Calculated properties

PBEsol on HSE06 geometries gives the model's 80 Si atoms bonded to four Si in the Si in a stack of Al-doped HfO2/SiO2 on Si(001) (remark: atoms' shifts narrowly missed their lab check; one small model of the interface; the frozen core made Si's shifts 12% too large in test molecules) an average initial-state Si 2p core-level shift relative to the mean binding energy inside the silicon of -0.05 eV, a lower end of the range of initial-state Si 2p binding energy shifts from the average line inside the Si of -0.54 eV and a Si 2p ΔBE_max (initial state, vs. Si-interior mean) of 0.23 eV.